Simulation summary

scandium tellurate (space group P42/mnm, no. 136); HSE06; formation energy -2.56 eV/atom
Gd5Si3 (space group P63/mcm, no. 193); r2SCAN; formation energy -0.73 eV/atom
Re2Ti5O14 (space group P21/c, no. 14); r2SCAN; formation energy -2.81 eV/atom
MoMgCa2O6 (space group P21/c, no. 14); PBEsol; formation energy -2.73 eV/atom